{"compound": "the reaction Ru(CH2CHCH2)2(cod)* → Ru(cyclo[CCH2CH2CHCHCH2CH2CH])(CH2CHCH2)2* + H* on Ru(0001) precovered with 7.5 NH per nm²", "system": "1.59 nm² cell, cod: 1,5-cyclooctadiene", "method": "harmonic transition-state theory on RPBE//rev-vdW-DF2", "remark": "the layer has a lower arrangement that the search missed; may be too fast, as any rise to the separated fragments isn't counted; the reactant is unbound in this method, so this means little", "log10 of the forward rate constant in s⁻¹ (200 °C)": -9.3, "log10 of the forward rate constant in s⁻¹ (300 °C)": -5.4, "log10 of the forward rate constant in s⁻¹ (400 °C)": -2.7}
{"compound": "the reaction N2O* → N2* + O* on Mo(110) precovered with 2.3 acac per nm²", "system": "1.75 nm² cell, acac: acetylacetonate", "method": "harmonic transition-state theory on RPBE//rev-vdW-DF2", "remark": "the layer rearranges into a higher form than its reference, and a lower one may exist; an adsorbed state may be short-lived; it may split as it lands; the layer has a lower arrangement that the search missed", "log10 of the forward rate constant in s⁻¹ (200 °C)": 12.9, "log10 of the forward rate constant in s⁻¹ (300 °C)": 12.9, "log10 of the forward rate constant in s⁻¹ (400 °C)": 13.0}
{"compound": "the reaction Ir(CH3C(O)CHC(CH2)O)(C2H4)2* → Ir(C2H4)2* + CH3C(O)CHC(CH2)O* on Ir(100)", "method": "harmonic transition-state theory on RPBE//rev-vdW-DF2", "remark": "a bond is so stretched that an adsorbate may be little more than its pieces; the barrier may be too low, as DFT didn't follow the whole path", "log10 of the forward rate constant in s⁻¹ (200 °C)": 8.3, "log10 of the forward rate constant in s⁻¹ (300 °C)": 9.1, "log10 of the forward rate constant in s⁻¹ (400 °C)": 9.6, "log10 of the backward rate constant in s⁻¹ (300 °C, per site at unit coverages)": 5.2}
{"compound": "reaction Rh(acac)(cod)* → Rh(acac)* + cod* on Rh(111) precovered with 5.7 NH per nm²", "system": "1.57 nm² cell, acac: acetylacetonate, cod: 1,5-cyclooctadiene", "method": "harmonic transition-state theory on optB88-vdW//rev-vdW-DF2", "remark": "the same calculation in rev-vdW-DF2 missed its lab check on clean surfaces' barriers; only an estimate, as no saddle converged; may be too fast, as any rise to the separated fragments isn't counted", "log10 of the forward rate constant in s⁻¹ (200 °C)": -5.3, "log10 of the forward rate constant in s⁻¹ (300 °C)": -1.8, "log10 of the forward rate constant in s⁻¹ (400 °C)": 0.7}
{"compound": "adsorbed CH₂CCHNCH splitting into adsorbed CH₂CCHN and CH on θ-CuAl₂(101) (Al/Cu-terminated)", "method": "harmonic transition-state theory on RPBE//rev-vdW-DF2", "remark": "the surface itself rearranges", "log10 of the forward rate constant in s⁻¹ (200 °C)": -1.9, "log10 of the forward rate constant in s⁻¹ (300 °C)": 0.8, "log10 of the forward rate constant in s⁻¹ (400 °C)": 2.7, "log10 of the backward rate constant in s⁻¹ (300 °C, per site at unit coverages)": 0.7}
{"compound": "the reaction SiCl4* → SiCl3* + Cl* on Si-terminated tetragonal MoSi2(112) precovered with 6.5 Br per nm²", "system": "1.24 nm² cell", "method": "harmonic transition-state theory on RPBE//rev-vdW-DF2", "remark": "the surface itself rearranges; the layer has a lower arrangement that the search missed; the layer rearranges into a higher form than its reference, and a lower one may exist; may be too fast, as any rise to the separated fragments isn't counted; the reactant is unbound in this method, so this means little", "log10 of the forward rate constant in s⁻¹ (200 °C)": -24.1, "log10 of the forward rate constant in s⁻¹ (300 °C)": -17.9, "log10 of the forward rate constant in s⁻¹ (400 °C)": -13.5}
{"compound": "reaction Ru(acac)2(CO)2* + H* → Ru(acac)(CO)2* + Hacac* on Al-terminated RuAl(100) precovered with 11.2 H per nm²", "system": "1.61 nm² cell, Hacac: acetylacetone (enol), acac: acetylacetonate", "method": "harmonic transition-state theory on RPBE//rev-vdW-DF2", "remark": "the barrier may be too low, as DFT didn't follow the whole path; DFT didn't follow the whole path; may be too fast, as any rise to the separated fragments isn't counted", "log10 of the forward rate constant in s⁻¹ (200 °C, per site at unit coverages)": -9.6, "log10 of the forward rate constant in s⁻¹ (300 °C, per site at unit coverages)": -5.5, "log10 of the forward rate constant in s⁻¹ (400 °C, per site at unit coverages)": -2.7}
{"compound": "AlBr₃* dissociation to AlBr₂* + Br* on the (110) face of Al-terminated D0₂₃ (ZrAl3-type) ZrAl₃", "method": "harmonic transition-state theory on rev-vdW-DF2", "remark": "this method missed its lab check on barriers", "log10 of the forward rate constant in s⁻¹ (200 °C)": 12.3, "log10 of the forward rate constant in s⁻¹ (300 °C)": 12.3, "log10 of the forward rate constant in s⁻¹ (400 °C)": 12.4, "log10 of the backward rate constant in s⁻¹ (300 °C, per site at unit coverages)": 11.0, "log10 of the reaction probability per collision from the gas (300 °C)": 0.0}
{"compound": "*AlH(CH₃)₂ → *AlH(CH₃) + *CH₃ on NiAl(110) (Al/Ni-terminated, Ni precoverage 22.4 nm⁻²)", "system": "in-plane cell area 0.94 nm²", "method": "harmonic transition-state theory on r2SCAN+rVV10//rev-vdW-DF2", "remark": "the same calculation in rev-vdW-DF2 missed its lab check on clean surfaces' barriers; the surface itself rearranges; may include the slab's own magnetism; the program warned about an electronic state; the layer rearranges into a higher form than its reference, and a lower one may exist; an adsorbed state may be short-lived; it may split as it lands", "log10 of the forward rate constant in s⁻¹ (200 °C)": 9.7, "log10 of the forward rate constant in s⁻¹ (300 °C)": 10.3, "log10 of the forward rate constant in s⁻¹ (400 °C)": 10.7}